Computed values

At the r2SCAN+SOC level, the (100) surface of Ta6WMo [I4/mmm] (11.4 Å film) shows a workfunction of 4.8 eV.
At the HSE06 level, a slab cut parallel to the (100) plane of Pd7ScGe2 (~8 Å thick, indexed on the ordered crystal's axes, outermost Pd replaced by Pt) shows a density of electronic states g(E) within roughly 0.2 eV on either side of the Fermi level of 0.263 states/eV per atom.